Computed values

Within r2SCAN molecular dynamics, the recoil ejection of S from the surface of initially bare Mo(110), then modified (added S: 7.2 per nm²) (kick along the outward normal to the S atom, which has 4 S-Mo bonds to the surface and lies 0.01 Å below the highest atom, 0.84 nm² cell at 0 K, one trajectory after a recoil of 6.345 eV) is found to have a sphere-integrated magnetic moment on the S after 8.87 fs of 0.00 Bohr magnetons, a sphere-integrated magnetic moment on the S after 19.83 fs of 0.00 Bohr magnetons, a sphere-integrated magnetic moment on the S after 35.2 fs of 0.70 Bohr magnetons, a sphere-integrated magnetic moment on the S after 53.36 fs of 0.91 Bohr magnetons and a sphere-integrated magnetic moment on the S after 83.08 fs of 1.03 Bohr magnetons.